{"formula": "one Cr atom on free-standing pristine monolayer GaSe", "case": "where it lands, in a periodic sheet of 64 atoms", "xc": "HSE06+rVV10 on r²SCAN+rVV10 geometries", "absolute HOMO level on the vacuum scale, atom side [eV]": -5.40, "LUMO energy relative to the vacuum level on the atom's side [eV]": -3.51}
{"formula": "AlClF2/RhAl(110) with mixed Al/Rh termination", "xc": "RPBE//rev-vdW-DF2", "remark": "the same calculation in rev-vdW-DF2 missed its lab check on binding energies; some starts fell apart, so it may be short-lived", "harmonic-oscillator adsorption free energy at 10 Pa, 200 °C [eV]": 0.11, "harmonic-oscillator adsorption free energy at 10 Pa, 300 °C [eV]": 0.37, "harmonic-oscillator adsorption free energy at 10 Pa, 400 °C [eV]": 0.63}
{"formula": "freestanding (010)-oriented HfO2 thin film 4 cation layers thick, cut from the ferroelectric orthorhombic Pca2_1 phase", "case": "polar axis [001], F-substituted surfaces, 2 O per 26 Å² on each face exchanged for 2 F apiece", "xc": "LDA on r²SCAN+rVV10 geometries", "remark": "not checked against measurements", "E_rel of the parent crystal (reference: bulk monoclinic P21/c) [meV per cation]": 48.6}
{"formula": "amorphous InGaZnO4 of low density (5.24 g/cm³)", "case": "Ga atom (with a share of the trapped electrons; neighbours O at 1.88, 1.91 and 1.93 Å; nearest metal Ga at 2.67 Å; 1.6 Å from the defect) at an O vacancy (charge 0; the missing O was bonded to 2 Ga and 1 Zn; nearest metals Ga at 1.6 Å, Ga at 1.7 Å, Zn at 2.6 Å, Ga at 3.3 Å and Zn at 3.5 Å)", "xc": "r2SCAN", "remark": "not checked against measurements; a learned potential made the glass; with the core hole its sign may differ", "initial-state Ga 1s core-level binding energy shift relative to the Ga average in the defect-free film [eV]": 0.48, "defect-induced initial-state shift in the Ga 1s binding energy of the same atom [eV]": 0.04}
{"formula": "Fe on W's site beside an adatom of H in free-standing monolayer 2H-WS2", "xc": "r²SCAN+rVV10", "remark": "such values missed their lab check", "trap level E_t − E_v (+/0) [eV]": 0.36, "trap depth E_c − E_t (+/0) [eV]": 1.61, "(+1/0) charge transition level relative to the vacuum level [eV]": -5.59, "trap level E_t − E_v (0/-) [eV]": 1.39, "trap depth E_c − E_t (0/-) [eV]": 0.58, "(0/-1) charge transition level relative to the vacuum level [eV]": -4.56}
{"formula": "monoclinic HfO2(001) between Ti3AlC(001) electrodes", "case": "C atom (bonded to 6 Ti at 2.02 to 2.16 Å; 4.0 Å from the defect's centre; 2.0 Å into the electrode from the electrode's outer plane) at O on C's site (2.1 Å into the electrode from the electrode's outer plane) in a stack", "xc": "PBEsol ΔSCF on r²SCAN geometries", "remark": "atoms' shifts narrowly missed their lab check; one small model of the interface; the stack's own moments are left out", "Fermi-level-referenced C 1s binding energy (calibrated with one measured line) [eV]": 282.41, "C 1s XPS chemical shift from the mean line of the electrode interior in the defect-free stack [eV]": 0.06, "C 1s ΔBE (initial-state part, ref. mean BE inside the electrode without the defect) [eV]": 0.07, "core-hole relaxation part of the C 1s chemical shift with respect to the average line inside the electrode in the pristine structure [eV]": -0.01}
{"formula": "HfSn", "sg": "P213", "case": "r2SCAN structure", "xc": "r²SCAN + spin-orbit coupling", "remark": "the lattice has imaginary phonons at 295 K in one or more functionals", "product of bulk resistivity and electron mean free path, ρ₀λ, for constant mean free path [×10⁻¹⁶ Ω m²]": 16.4}
{"formula": "surface reaction Rh(acac)2(ads) → Rh(acac)(ads) + acac(ads) on Rh(211)", "case": "acac: acetylacetonate", "xc": "rev-vdW-DF2", "remark": "this method puts whole depositions too far uphill", "reaction energy for separately adsorbed reactants and products [eV]": -0.42}
{"formula": "clean Cu(111)", "case": "HfCl4 adsorbed on a full inhibitor layer of hexanethiol (bound by HexSH → C6H13S* + ½ H2; 6.1 per nm²), A = 1.48 nm², P = 10 Pa", "xc": "transition-state theory on optB88-vdW//r²SCAN+rVV10", "remark": "not checked against measurements; with estimated vibrations", "log10 of the equilibrium fractional coverage of the molecular (non-dissociated) precursor state at 250 °C, ignoring its reactions": -9.7}
{"formula": "near-interface C_Si defect in SiO2/4H-SiC(1-100)", "case": "4H-SiC region, 2.8 Å from interface no. 1, 4 C in the site's first coordination shell", "xc": "HSE06", "remark": "one site in one model; one charge is only metastable; not converged with the cell's size; this method missed its lab check", "ε(-1/-2) − E_VBM, a-SiO2 [eV]": 5.51, "(-1/-2) charge transition level below the CBM of amorphous SiO2 [eV]": 1.96}
{"formula": "alpha-cristobalite SiO2 (101) surface carrying 4.9 × 10¹⁴ single silanols/cm²", "case": "band of the Si-O stretch of OH bonded to Hf and Si (mixed with the motion of the slab's own bonds; one mode per cell) at the reacting site after the step Hf-O-H* + HfCl4 → Hf-O-HfCl3* + HCl (earlier: HfCl4 binds at O-H and loses Cl as HCl, then H2O replaces the grafted group's Cl with OH, releasing HCl (three times)), in-plane cell area of 1.6 nm²", "xc": "r²SCAN+rVV10", "remark": "such values missed their lab check in r2SCAN+rVV10; the product may have lower forms; less sure, as it couples to atoms that were held", "harmonic vibrational frequency [cm^-1]": 819, "vibrational wavenumber in the harmonic approximation with hydrogen exchanged for deuterium [cm^-1]": 791}
{"formula": "NH3* + F* → NH2* + HF* step on the (110) surface of W", "xc": "RPBE//rev-vdW-DF2", "remark": "not checked against measurements", "reaction energy for separately adsorbed reactants and products [eV]": 0.73}
{"formula": "beta-silicon nitride", "sg": "No. 176", "case": "point defect Ti_i, charge +1, spin 3/2, about S6 symmetry, nucleus: Si with 4 N at 1.72 to 1.76 Å, 3.47 Å from the atom with the most spin, mean of 6 alike", "xc": "PBEsol on HSE06 geometries", "remark": "the isotropic part lacks core polarization", "²⁹Si a_iso [MHz]": -8.00, "anisotropic HF interaction constant b for ²⁹Si (defined by A∥ = a + 2b) [MHz]": -0.34}
{"formula": "pristine (111) face of Cu2O", "case": "ordered monolayer of the phosphonic acid C7H9O3P (R-PO(OH)2 → RPO3H* + H*, R = benzyl, H* on a surface anion), 3.23 × 10¹⁴ molecules/cm², 1 per cell", "xc": "rev-vdW-DF2", "remark": "a non-stoichiometric surface may be more stable; includes a rearrangement of the surface", "average number of bonds to the surface [per molecule]": 1, "d(O_mol–Cu_surf) [angstrom]": 1.86}
{"formula": "transition structure for the gas-phase conversion of MoO2Br2 and Si(CH3)(OSiH3)3 into MoO2(CH3)Br and SiBr(OSiH3)3", "case": "singlet path; second reactant: a molecular model of a methyl; surface modeled: a low-k organosilicate", "xc": "ωB97X-V", "remark": "another of the model's groups binds in the highest saddle, which may lie too low", "length of the breaking Mo–Br bond [angstrom]": 2.86, "MBO of the breaking Mo–Br bond": 0.45, "length of the breaking Si–C bond [angstrom]": 2.10, "MBO of the breaking Si–C bond": 0.67, "forming Mo–C bond length [angstrom]": 2.35, "MBO of the forming Mo–C bond": 0.57}
{"formula": "amorphous In-Ga-Zn-O (In:Ga:Zn = 3:1:2)", "case": "In atom (bonded to 5 O; 2.81 Å from the defect) at interstitial H (charge -1; as a hydroxyl; nearest metals Zn at 2.3 Å, Ga at 2.4 Å, Zn at 2.7 Å, In at 2.8 Å and Ga at 2.8 Å)", "xc": "HSE06 on r²SCAN geometries", "remark": "such values missed their lab check, which had only other elements; a learned potential made the glass; it may ionize in a larger cell; metals trap two of the electrons, and in HSE06 such forms are almost never as stable as charge +1; includes a lasting rearrangement of the glass", "quadrupole coupling constant C_Q of ¹¹⁵In [MHz]": -174}
{"formula": "the gas-phase dissociation CHClBrI → CHClBr + I", "xc": "r²SCAN-D4//ωB97X-D3(BJ)", "remark": "not checked against measurements", "ΔE_diss(0 K) [eV]": 1.72}
{"formula": "gaseous TeH(OMe)", "case": "name: hydrido(methoxo)tellurium", "xc": "ωB97X-D3(BJ)", "Te–H distance (center to ligand) [angstrom]": 1.661, "Te–O distance [angstrom]": 1.951, "angle between the Te–H and Te–O bonds [°]": 95}
{"formula": "Lu-doped zinc-blende GaN (50% of cations replaced)", "case": "relaxed lattice parameters and positions (zero stress), one Ga24Lu24N48 SQS, no configurational averaging", "xc": "HSE06 on r²SCAN+rVV10 geometries", "remark": "not checked against measurements", "valence band edge relative to the wurtzite VBM, with levels aligned at the anions [eV]": -0.08, "CBM relative to wurtzite CBM (aligned at the anions) [eV]": -0.19}
{"formula": "O interstitial at the asymmetric Σ33 (-2 -13 5)/(-3 -3 2) grain boundary in bcc Mo (misorientation angle 33.6°)", "case": "site at rank 8 of 90 in descending stability according to a machine-learned interatomic potential, solute atoms per area 0.72 nm⁻²", "xc": "LAK + Landauer transport", "remark": "the same calculation in r2SCAN missed its lab check on pure metals' clean boundaries", "solute-induced increase in specific grain boundary resistance [fΩ m²]": 0.049, "area-specific resistance [fΩ m²]": 0.936, "⟨R⟩ for electrons impinging from the (-2 -13 5) grain [%]": 52.6, "⟨R⟩ for electrons impinging from the (-3 -3 2) grain [%]": 52.1, "area-normalised Landauer conductance, G/A [×10¹⁵ S/m²]": 0.5591}
{"formula": "silicon-I", "case": "point defect Ti_i, charge +2, spin 1, about C3v symmetry, nucleus: Si with 4 Si at 2.34 to 2.47 Å and 1 Ti at 2.48 Å, 2.48 Å from the atom with the most spin, mean of 3 alike", "xc": "r²SCAN on HSE06 geometries", "local spin population from Voronoi analysis [electrons]": 0.023}
{"formula": "TaI3* on Al-terminated Al3Ta(110)", "xc": "optB88-vdW//rev-vdW-DF2", "remark": "the same calculation in rev-vdW-DF2 missed its lab check", "E_ad (negative = bound) [eV]": -4.62, "formation energy, ΔE_form, using solid Ta, HI gas and H2 gas as references [eV]": -4.47}
{"formula": "FeCl2 + CO dissociation channel of the isolated FeCl2(CO) molecule", "xc": "B2GP-PLYP-D3(BJ)//ωB97X-D3(BJ)", "remark": "not checked against measurements", "ΔE_diss(0 K) [eV]": 0.51}
{"formula": "surface-bound SiCl2I2 on silicon-terminated tetragonal WSi2(112)", "xc": "detailed balance with unit sticking on optB88-vdW//rev-vdW-DF2", "remark": "the same calculation in rev-vdW-DF2 missed its lab check on binding energies; an adsorbate has partly split", "lg(k_des/s⁻¹) at T = 200 °C": -2.1, "lg(k_des/s⁻¹) at T = 300 °C": 1.0, "lg(k_des/s⁻¹) at T = 400 °C": 3.2}
{"formula": "P42/nmc tetragonal Hf0.5Zr0.5O2, Ba on 3.12% of cation sites, compensating O vacancies on 1.56% of O sites", "case": "on a (111) polar-phase template at +2% epitaxial strain, in its own energetically favored orientation, one Zr16Hf15BaO63 quasirandom configuration", "xc": "LDA", "remark": "not checked against measurements; the tetragonal cell is distorted, and is tetragonal only on average", "calculated E_gap (counting any defect levels) [eV]": 3.7}
{"formula": "isolated C⁰–Cd⁰ atom pair", "case": "lowest potential curve found, separated-atom asymptote set to zero", "xc": "scalar-relativistic PBE0", "remark": "not checked against measurements", "interaction energy ΔE_int at 0.15 Å [eV]": 9485.6, "interaction energy ΔE_int at 0.2 Å [eV]": 5574.7, "interaction energy ΔE_int at 0.25 Å [eV]": 3497.1, "interaction energy ΔE_int at 0.3 Å [eV]": 2289.9, "interaction energy ΔE_int at 0.35 Å [eV]": 1565.6, "interaction energy ΔE_int at 0.4 Å [eV]": 1115.3}
{"formula": "YNi2Ge2", "sg": "I4/mmm", "case": "averaged over orientations, single crystal with fully diffuse surfaces", "xc": "r²SCAN + spin-orbit coupling + a Boltzmann size-effect model", "remark": "not checked against measurements; its bulk resistivity comes from a calculation that missed its lab check", "film resistivity ρ at t = 5 nm, T = 295 K [μΩ·cm]": 37.2, "film resistivity ρ at t = 10 nm, T = 295 K [μΩ·cm]": 30.9, "film resistivity ρ at t = 20 nm, T = 295 K [μΩ·cm]": 27.6, "film resistivity ρ at t = 50 nm, T = 295 K [μΩ·cm]": 25.7}
{"formula": "cubic boron nitride", "case": "point defect As_B, charge state +2", "xc": "HSE06 (partly with r²SCAN force constants) + T-matrix", "remark": "not checked against measurements; the defect's scattering is probably a little low; a weak resonance can come from the cell's size; from a small supercell, whose images affect the defect strongly", "resonance frequency for phonon scattering [THz]": 8.0}
{"formula": "CuAu-I ordered InGaAs2", "case": "Zn_i diffusion, an ordered alloy, path: the lowest for long-range travel within one plane, charge +2", "xc": "PBEsol", "remark": "not checked against measurements", "barrier height for migration [eV]": 0.60}
{"formula": "reaction between surface-bound ZnCl and H that leaves Zn and HCl adsorbed on the (0001) plane of cobalt", "xc": "r²SCAN+rVV10//rev-vdW-DF2", "remark": "the same calculation in rev-vdW-DF2 missed its lab check; probably too high; only an estimate, as no saddle converged", "activation energy E_a (reference: reactants adsorbed separately) [eV]": 2.05}
{"formula": "gadolinium-doped ZrO2 in the polar Pca2_1 phase, Gd on 12.5% of cation sites with compensating V_O on 3.12% of O sites", "case": "(111) thin film under +2% biaxial strain, one quasirandom Zr28Gd4O62 supercell", "xc": "r²SCAN+rVV10", "remark": "the polar phase is strongly distorted; a more distorted form of the stress-free polar phase is lower", "mean net Bader charge of Gd [e]": 2.22, "mean net Bader charge of Zr [e]": 2.68, "mean net Bader charge of O [e]": -1.35}
{"formula": "gas-phase reaction InMe2Ph → InMe2 + Ph", "xc": "a collision-limit estimate on ωB97M(2)//PBE0-D3(BJ)", "remark": "not checked against measurements", "log10 of the upper limit to the high-pressure-limit rate constant (s⁻¹) at 200 °C": -16.0, "log10 of the upper limit to the high-pressure-limit rate constant (s⁻¹) at 300 °C": -9.8, "log10 of the upper limit to the high-pressure-limit rate constant (s⁻¹) at 400 °C": -5.5}